First-principles data

Calculations on AgNO$_{3}$ phase II with r2SCAN shifted to the HSE06 gap yield a n$_{∞}$ of 1.81, a high-frequency relative permittivity of 3.29, a 589 nm refractive index of 1.86, an optical birefringence (λ → ∞) of 0.140, an optical birefringence at 589 nm of 0.149 and an Abbe coefficient of 26. Measurements on it find a refractive index of 1.729 (at 589 nm).
With r2SCAN+U shifted to the HSE06 gap, we obtain for LiMn(AsO4)(CO3) in P21 a n$_{∞}$ of 1.86, a high-frequency relative permittivity of 3.47, a 589 nm refractive index of 1.94, an optical birefringence (λ → ∞) of 0.193, an optical birefringence at 589 nm of 0.243 and an Abbe coefficient of 13.
Calculations on RbTl2ClF2 in P21/m with r2SCAN+rVV10 shifted to the HSE06 gap yield a n$_{∞}$ of 1.91, a high-frequency relative permittivity of 3.65, a 589 nm refractive index of 1.98, an optical birefringence (λ → ∞) of 0.102, an optical birefringence at 589 nm of 0.126 and an Abbe coefficient of 17.
Calculations on Ag$_{3}$VO$_{4}$ (silver vanadium oxide) in Pmn2$_{1}$ with r2SCAN shifted to the HSE06 gap yield a n$_{∞}$ of 2.20, a high-frequency relative permittivity of 4.86, a 589 nm refractive index of 2.32, an optical birefringence (λ → ∞) of 0.011, an optical birefringence at 589 nm of 0.021 and an optical absorption edge at 1 μm⁻¹ (direct transitions only) of 2.97 eV.
Calculations on Rb$_{2}$OsF$_{6}$ (rubidium osmium fluoride) in P$\bar{3}$m1 with r2SCAN shifted to the HSE06 gap yield a n$_{∞}$ of 1.56, a high-frequency relative permittivity of 2.42, a 589 nm refractive index of 1.57, an optical birefringence (λ → ∞) of 0.031, an optical birefringence at 589 nm of 0.033 and an optical absorption edge at 1 μm⁻¹ (direct transitions only) of 3.76 eV.
Calculations on KBiZn2Cl8 in R-3 with r2SCAN shifted to the HSE06 gap + spin-orbit coupling yield a n$_{∞}$ of 1.90, a high-frequency relative permittivity of 3.62, a 589 nm refractive index of 1.97, an optical birefringence (λ → ∞) of 0.013, an optical birefringence at 589 nm of 0.016 and an Abbe coefficient of 17.
Calculations on BaSrCdBiAs in Cmc2$_{1}$ with r2SCAN+rVV10 shifted to the HSE06 gap yield a n$_{∞}$ of 3.31, a high-frequency relative permittivity of 10.9, a 589 nm refractive index of 3.90, an optical birefringence (λ → ∞) of 0.139, an optical birefringence at 589 nm of 0.152 and an optical absorption edge at 1 μm⁻¹ (direct transitions only) of 0.90 eV.
Calculations on C$_{10}$H$_{14}$O$_{4}$Pd in P2$_{1}$/c with r2SCAN+rVV10 shifted to the HSE06 gap yield a n$_{∞}$ of 1.79, a high-frequency relative permittivity of 3.20, a 589 nm refractive index of 1.83, an optical birefringence (λ → ∞) of 0.224, an optical birefringence at 589 nm of 0.264 and an Abbe coefficient of 23.